{"compound": "BiF3", "space_group": "P-3c1", "system": "(0001) surface, 7.2 Å film", "method": "HISS", "CBM depth below vacuum [eV]": 3.08}
{"compound": "FeRh2Sn", "space_group": "#139", "method": "PBEsol+DMFT", "long-time d-shell moment in the paramagnet (maximum over sites) [μB]": 2.859, "largest equal-time local magnetic moment of any d shell [μB]": 2.990}
{"compound": "Co3Fe2", "system": "slab model of the (0001) surface, approx. thickness: 8 Å, orientation: {111} (parent cubic basis), substitution: Mn for outermost Co", "method": "hybrid DFT (HSE06)", "remark": "doubtful: the cells may be in different spin or electronic states, so their differences needn't come from the stated change", "density of states within about 0.2 eV of the Fermi energy [states/eV per atom]": 0.303, "spin polarisation near the Fermi level [%]": -43.79}
{"compound": "Se4SnSr2", "space_group": "#40", "system": "Cl_Se defect (4-fold site), 1 out of 16", "method": "DFT (r2SCAN)", "unit-cell edge length a [Å]": 10.44, "b-axis length [Å]": 10.93, "cell length c [Å]": 7.548, "average nearest-neighbor distance at the doped site [Å]": 2.827, "volume change per atom [%]": -0.379}
{"compound": "(010)-oriented Ag5Cu surface", "space_group": "#38", "system": "slab thickness = 7.0 Å", "method": "DFT (r2SCAN)", "density of states within about 0.2 eV of the Fermi energy [states/eV per atom]": 0.304}
{"compound": "Heusler-type Mn3Si", "system": "Sn_Si defect, 1 out of 8", "method": "EV93", "remark": "doubtful", "M_tot per cell [μB]": 8.003}
{"compound": "AlIn2N4Sc", "space_group": "#10", "system": "Zn_Al defect, 1 out of 4", "method": "DFT-PBEsol", "energy of substitution [eV]": 3.26}
{"compound": "Au4Ti", "space_group": "#12", "method": "v2-sregTM", "density of states within about 0.4 eV of the Fermi energy [states/eV per atom]": 0.728}
{"compound": "ordered Sc2In0.5Al0.5", "system": "slab model of the (11-20) surface, thickness: approx. 7 Å", "method": "DFT (LDA)", "density of states within about 0.2 eV of the Fermi energy [states/eV per atom]": 1.423}
{"compound": "KLi2Na2Rb3Te4", "space_group": "#42", "method": "WC", "remark": "doubtful: it includes the strain energy of another functional's geometry", "enthalpy of formation [eV atom⁻¹]": -1.01}
{"compound": "CuO", "space_group": "P42/mmc", "system": "Bi substituting for Cu, 1 in 16", "method": "DFT (r2SCAN)", "density of states within about 0.4 eV of the Fermi energy [states/eV per atom]": 0.543}
{"compound": "ordered Ta0.75Nb0.25Pt2", "space_group": "#71", "method": "DFT-PBEsol", "calculated bandgap energy [eV]": 0.00}
{"compound": "CaLa4Te5", "space_group": "I4/m", "system": "neutral Te interstitial, 30-atom cell", "method": "hybrid DFT (HSE06)", "density of states within about 0.4 eV of the Fermi energy [states/eV per atom]": 0.412}
{"compound": "CsTe", "space_group": "#55", "method": "revPBE0", "calculated maximum bandgap in the neighbourhood of the Fermi energy [eV]": 2.626, "calculated energy gap between occupied and unoccupied states [eV]": 2.626}
{"compound": "CaIn6Ga", "space_group": "P4/mmm", "system": "neutral In vacancy (site 2 of 2), 32-atom cell", "method": "DFT (r2SCAN)", "average outward displacement of the defect's nearest neighbors [Å]": -0.077, "greatest distance moved by any host atom [Å]": 0.227}
{"compound": "V3C", "space_group": "Pnma", "system": "(010) surface, 9.8 Å film", "method": "hybrid DFT (HSE06)", "calculated bandgap energy [eV]": 0.00}